Simulation summary

Within a thermal average over PBEsol's bands (fitted to HSE06's, with spin-orbit coupling), MgHfN2 (R-3m) (carriers: holes) is found to have a m*_h,cond (HSE06 bands) of 0.770 m_e. the MgFeH3 (310) surface (Pm-3m) was studied in r²SCAN, where its surface formation energy equals 1.13 J/m². Within r²SCAN, for the best-conducting or the mean polarisation, CaTi3N4 (P63/mmc) is found to have an interband onset energy (interband ε₂ = 1, best-conducting or average polarisation) of 0.42 eV. Within r²SCAN, Sr2ScGaO5 (Ima2) is found to have an optical dielectric constant calculated with r2SCAN of 3.65. K2SnNb3O9 (P3m1) was studied in r²SCAN, where its volume equals 13.1 Å3/atom. Within Boltzmann equation in PET-MAD, on a structure that the potential relaxed and DFT didn't, Rb3CuO2 (P41212) (temperature: 300) is found to have a mean relative phonon linewidth at 300 K (BTE, machine-learning potential) of 18.40 %. Within HSE, potassium pentaselenide (Cmcm) is found to have a calculated band-gap energy of 1.15 eV. Within r²SCAN, BaCe2O2Te2 (I4/mmm) is found to have a bulk modulus of 55 GPa. LuZnHfN3 (R3m) was studied in HSE, where its calculated band-gap energy equals 2.41 eV. Tl8CaO5 (R-3m) was studied in HSE06 with spin-orbit coupling, where its calculated band-gap energy equals 1.03 eV. Within r²SCAN, Fe7Ga (I4/mmm) is found to have a net magnetic moment μ of 2.22 μB/atom. Within Boltzmann equation in r²SCAN+U, SrCu2O3 (Cmmm) is found to have a relative contribution of phonon coherences to the lattice thermal conductivity at 300 K (BTE, r2SCAN+U) of 3.53 % and an average phonon linewidth-to-frequency ratio at 300 K from the Boltzmann transport equation with r2SCAN+U of 2.26 %.